DFT-PBEsol gives GaBP2 [P3m1, No. 156] (-1.5% equibiaxial strain in (0001)) (remark: without LO-TO splitting) a highest Γ-point phonon frequency of 729 1/cm.